DFT results

titanium trialuminide in I4/mmm, tetragonal, Ta diffusion by exchange with a vacancy, substitutional on the Al site, paired with V_Al by optB86b-vdW on r2SCAN geometries (remark: not checked against measurements; a lower, disordered structure isn't counted; an upper bound; activation energies built on it missed their lab check) => Em in the (001) plane 1.31 eV, upper bound on the migration barrier for three-dimensional diffusion 1.82 eV, energy of the highest solute–vacancy exchange transition state above the lowest-energy solute–vacancy pair 0.91 eV
sinoite (disilicon dinitride oxide), Ga hopping between interstitial positions, path: the lowest for long-range travel along one line, charge +1 by GGA-PBEsol (remark: not checked against measurements) => migration barrier 0.57 eV, volume of migration, defined as +∂Em/∂p 1.4 Å3, slope of migration energy vs. tensile biaxial strain in the (001) plane -27 meV/%, change in migration barrier per unit tensile strain, uniaxial stress along [100] 15 meV/%
nickel monosilicide in Pnma, orthorhombic, Sn diffusion by exchange with a vacancy, replacing silicon, paired with a silicon vacancy, b the shortest and c the longest axis by optB86b-vdW on r2SCAN geometries (remark: not checked against measurements; an upper bound; activation energies built on it missed their lab check) => Em along [010] 1.49 eV, upper bound on the migration barrier for three-dimensional diffusion 1.71 eV, energy of the highest solute–vacancy exchange transition state above the lowest-energy solute–vacancy pair 0.57 eV
tantalum(III) nitride in P-6m2, hexagonal, Ru diffusion by exchange with a vacancy, substitutional on the N site, paired with V_N by PBEsol on r2SCAN geometries (remark: not checked against measurements; activation energies built on it missed their lab check) => Em in the (001) plane 3.77 eV, upper bound on the migration barrier for three-dimensional diffusion 4.99 eV, energy of the highest solute–vacancy exchange transition state above the lowest-energy solute–vacancy pair 1.70 eV
titanium disilicide in Fddd, orthorhombic, Mn hopping between interstitial positions, cell setting with a < b < c by optB86b-vdW on r2SCAN geometries (remark: not checked against measurements) => activation energy for migration in three dimensions 0.82 eV, solution energy at the highest saddle point, relative to bulk Mn 2.72 eV
surface Al vacancy on Al/Rh-terminated RhAl(110) (CsCl structure), ideal bulk termination by GGA-PBEsol (remark: the same calculation in r2SCAN missed its lab check on pure metals' adatoms) => Em (∥ [001]) 1.20 eV, activation energy for diffusion along [001] (formation + migration), stoichiometric crystal at 300 °C 3.16 eV
tantalum disilicide in P6222, hexagonal, Pt diffusion by exchange with a vacancy, substitutional on the Ta site, paired with V_Ta by r²SCAN (remark: not checked against measurements; an upper bound; activation energies built on it missed their lab check) => Em along [001] 5.80 eV, upper bound on the migration barrier for three-dimensional diffusion 6.18 eV, energy of the highest solute–vacancy exchange transition state above the lowest-energy solute–vacancy pair 1.91 eV
beta-gallia, Mn hopping between interstitial positions, path: the lowest for long-range travel along one line, charge +2 by r²SCAN (remark: not checked against measurements) => migration barrier 0.61 eV
aluminum vacancy on the (10-11)-oriented surface of P6/mmm-structured Zr4Al3 terminated by both Al and Zr atoms, topmost atoms moved to the most favorable positions found, as-cut periodicity retained by RPBE (remark: the same calculation in r2SCAN missed its lab check on pure metals' adatoms; may include the magnetism of the slab's underside; uses lower magnetic states in which it wasn't relaxed) => Em (∥ [010]) 2.48 eV, activation energy for diffusion along [010] (formation + migration), stoichiometric crystal at 300 °C 3.43 eV
diffusion of the Sc self-interstitial in bulk Al3Sc by RPBE (remark: the same calculation in r2SCAN missed its lab check; the defect's lowest form includes an antisite, and might come apart; a path might leave an antisite behind) => migration energy 0.79 eV
wurtzite ZnO in P63mc, N migration by the interstitial mechanism, path: the lowest for long-range travel, charge +1 by r²SCAN (remark: not checked against measurements) => migration barrier 2.77 eV
diffusion of the Al self-interstitial in bulk RuAl by GGA-PBEsol (remark: the same calculation in r2SCAN missed its lab check; the defect's lowest form includes an antisite, and might come apart; a path might leave an antisite behind) => migration energy 0.33 eV
the Rh adatom on Si-terminated B20 RhSi(110), ideal cut, lowest-energy termination by r²SCAN (remark: this method missed its lab check on pure metals' adatoms; a lower path may exist; uses lower magnetic states in which it wasn't relaxed) => migration energy perpendicular to [001] 1.28 eV, sum of formation and migration energies for diffusion across [001], stoichiometric composition at 300 °C 2.44 eV
diffusion of the interstitial H along the Σ7 (321)[-111] symmetric tilt grain boundary in diamond-cubic Si, charge -1 by GGA-PBEsol (remark: not checked against measurements; no finite-size charge correction) => activation energy for migration along [-111] 0.77 eV, activation energy for migration along [1-45] 0.77 eV, migration barrier along the easiest direction, referenced to bulk 0.42 eV
Al vacancy on Al/Y-terminated D019 Al3Y(0001), ideal bulk termination by r²SCAN (remark: this method missed its lab check on pure metals' adatoms; this ideal face wouldn't be stable in equilibrium) => migration barrier 0.84 eV, ΔEf + ΔEm for diffusive transport, stoichiometric crystal at 300 °C 1.20 eV
V_Ir at the fcc Ir(210) surface, ideal bulk termination by GGA-PBEsol (remark: the same calculation in r2SCAN missed its lab check on pure metals' adatoms; this ideal face wouldn't be stable in equilibrium) => Em (∥ [001]) 1.57 eV, migration energy perpendicular to [001] 1.58 eV